DFT results

LDA run on RP-type layered perovskite Ca3Hf2O7, (001) film at 0% biaxial strain, space group Cmc21, the ideal Ruddlesden-Popper cell's axes a ≤ b (remark: not checked against measurements) finished: mean polar displacement of Hf along a = 0.037 Å, mean polar displacement of Hf along b = 0.037 Å, mean polar displacement of Hf along c = 0.000 Å, ionic polarization from formal charges = 13.8 μC/cm²
rev-vdW-DF2 run on α-cristobalite SiO2(101) slab bearing 4.9 single silanols (≡Si-OH) per square nanometer of surface, band of the O-H stretch of hydrogen-bonded OH bonded to Hf and Si (one mode per cell) at the reacting site before the step O-HfCl3* + H2S → O-HfCl2(SH)* + HCl (earlier: HfCl4 binds at O-H and loses Cl as HCl), slab model with a cell area of 1.6 nm² finished: mean length of the stretching bonds = 0.990 Å